Calculated properties

NH-precovered Rh(111) (5.7 NH per nm²) with adsorbed RhCl(PF3)2 (1.57 nm² cell) was studied in rev-vdW-DF2, where its shortest Rh-Rh bond length at the adsorbate/surface interface equals 2.59 Å, its shortest interfacial Cl–Rh bond, adsorbate Cl to surface Rh equals 2.39 Å, its length of the Rh–Cl bond in the adsorbed state equals 2.52 Å, its length of the Rh–P bond in the adsorbed state equals 2.17 Å and its maximum F-P bond length within the adsorbate equals 1.60 Å.